In4PAs2Sb (Cm) by PBE => formation energy -0.2 eV/atom
ScBa₂TaO₆ (P4/mmm), 67% unlike-species pairs, P4/mmm ordering by LDA (remark: doubtful: it includes the strain energy of another functional's geometry) => formation energy -3.6 eV/atom
ZrW₃S₈ (Pmm2) by PET-OMAD-S (machine-learned potential) (remark: doubtful: it includes the strain energy of another functional's geometry) => formation energy -1.0 eV/atom
Hf₂Zr₃O₁₀ (C2/m) by PBE (remark: doubtful: it includes the strain energy of another functional's geometry) => formation energy -3.4 eV/atom
NaFeTiF₆ (P321) by PBE+U => formation energy -3.1 eV/atom
Sn₂HfTiO₆ (Amm2) by PBE => formation energy -2.4 eV/atom
GeSi₃O₈ (Immm) by LDA (remark: doubtful: it includes the strain energy of another functional's geometry) => formation energy -2.8 eV/atom
ScInAl₂O₆ (R3) by MACE-MPA-0 (machine-learned potential) => formation energy -2.8 eV/atom
Mg4GeSiO8 (P3m1) by SevenNet-0 (machine-learned potential) => formation energy -2.6 eV/atom
Pb₂ZrSnO₆ (Cm) by SevenNet-l3i5 (machine-learned potential) => formation energy -1.9 eV/atom
In₆GaP₅As₂ (I4mm) by PET-OMat-S (machine-learned potential) => formation energy 0.0 eV/atom
LaYSc₂O₆ (P4/mmm) by PBE (remark: doubtful: it includes the strain energy of another functional's geometry) => formation energy -3.4 eV/atom
GaInSiGeO7 (P1) by MACE-MPA-0 (machine-learned potential) => formation energy -2.1 eV/atom
Si₃NbC₄ (Cmmm) by PET-OMat-S (machine-learned potential) => formation energy 0.5 eV/atom
Mn₃CuN (P4̄m2) by PBEsol (remark: doubtful: it includes the strain energy of another functional's geometry) => formation energy -0.2 eV/atom
Sr6SiGeO2 (Pmma), Pmma order with 67% unlike pairs by PBE+D3 (remark: doubtful: it includes the strain energy of another functional's geometry) => formation energy -1.4 eV/atom